Crystal & System & Theory & Distance from the B centre to the nearest ligand C atom [Å] & Longest center-to-ligand B–C distance [Å] & Distance between the central B atom and a coordinating O atom [Å] & ∠C–B–C [deg] & Minimum bond angle θ(C–B–O) [deg] & Largest carbon–boron–oxygen bond angle [deg] \\
\hline
gaseous BMe2(hfac)⁻ & doublet, anion of: (hexafluoroacetylacetonato)dimethylborane & ωB97X-D3(BJ) & 1.612 & 1.624 & 1.540 & 116 & 108 & 109 \\